DFT results

Task: estimate the RPBE result for an ordinary silicon-silicon bond near the boundary between nitridated SiO2 and the Si(001) surface (1.2 Å into the Si from interface 1, total charge 0, reaction: Si-Si + NH3 → Si-NH2 + H-Si) (remark: one path at one site in one model; not checked against measurements).
Answer: energy of the initial state with respect to the neutral site plus free NH3 0.72 eV, saddle-point energy relative to the neutral site and NH3 at infinite separation 2.71 eV and formation energy of the final state from the neutral site and gas-phase NH3 1.45 eV

Task: estimate the HISS result for the oxygen vacancy near the interface between a HfO2/SiO2 stack and Si0.75Ge0.25(001) strained to the silicon lattice (0.3 Å into the Si0.75Ge0.25 from interface 1, the upper (001) face of Si0.75Ge0.25 against SiO2, total charge 0, reaction: Si-Si + NH3 → Si-NH2 + H-Si) (remark: one path at one site in one model; not checked against measurements).
Answer: energy of the initial state with respect to the neutral site plus free NH3 -1.80 eV, saddle-point energy relative to the neutral site and NH3 at infinite separation 2.23 eV and formation energy of the final state from the neutral site and gas-phase NH3 0.68 eV

Q: What does HSE06 give for V_O near the interfaces of a HfO2/SiO2 bilayer on Si(001) (0.3 Å into the Si from interface 1, the upper (001) face of Si against SiO2, total charge 0, reaction: Si-Si + NH3 → Si-NH2 + H-Si) (remark: one path at one site in one model; not checked against measurements)?
A: The energy of the initial state with respect to the neutral site plus free NH3 is -1.68 eV, the saddle-point energy relative to the neutral site and NH3 at infinite separation is 2.19 eV and the formation energy of the final state from the neutral site and gas-phase NH3 is 0.85 eV.

Task: estimate the HISS result for a regular Ga-O bond near the interface of amorphous Al2O3 on amorphous In3GaZn2O8 (0.4 Å into the amorphous Al2O3 from interface 1, total charge 0, reaction: Ga-O + NH3 → Ga-NH2 + H-O) (remark: one path at one site in one model; not checked against measurements).
Answer: energy of the initial state with respect to the neutral site plus free NH3 0.22 eV

Q: What does RPBE give for an O vacancy near the interface of Si4O5N2 on Si(001) (0.3 Å into the amorphous Si4O5N2 from interface 1, total charge 0, reaction: Si-Si + NH3 → Si-NH2 + H-Si) (remark: one path at one site in one model; an end point may not be fully relaxed; not checked against measurements)?
A: The energy of the initial state with respect to the neutral site plus free NH3 is 0.44 eV and the formation energy of the final state from the neutral site and gas-phase NH3 is 0.11 eV.

Q: What does RPBE give for regular Ge-Ge bond near the GeO2/Ge(001) interface (1.1 Å into the Ge from interface 1, total charge 0, reaction: among the atoms of Ge-Ge + NH3, a step that breaks Ge-Ge, Ge-Ge, Ge-N and N-H and forms Ge-H, Ge-N and Ge-H) (remark: one path at one site in one model; not checked against measurements)?
A: The energy of the initial state with respect to the neutral site plus free NH3 is 0.48 eV and the formation energy of the final state from the neutral site and gas-phase NH3 is 3.03 eV.

Task: estimate the HSE06 result for a regular Hf-O bond near the interface of monoclinic HfO2(001) on amorphous SiO2 (0.3 Å into the monoclinic HfO2 from interface 1, total charge 0, reaction: Hf-O + NH3 → Hf-NH2 + H-O) (remark: one path at one site in one model; not checked against measurements).
Answer: energy of the initial state with respect to the neutral site plus free NH3 -0.72 eV, saddle-point energy relative to the neutral site and NH3 at infinite separation 1.50 eV and formation energy of the final state from the neutral site and gas-phase NH3 0.69 eV

Q: What does HSE06 give for a regular C-C bond near the interface of SiO2 on the polar faces of 4H-SiC (model 4) (1.1 Å into the 4H-SiC from interface 1, the Si face, (0001), of 4H-SiC against SiO2, total charge 0, reaction: C-C + NH3 → C-NH2 + H-C) (remark: one path at one site in one model; not checked against measurements)?
A: The energy of the initial state with respect to the neutral site plus free NH3 is 0.77 eV, the saddle-point energy relative to the neutral site and NH3 at infinite separation is 4.06 eV and the formation energy of the final state from the neutral site and gas-phase NH3 is 1.99 eV.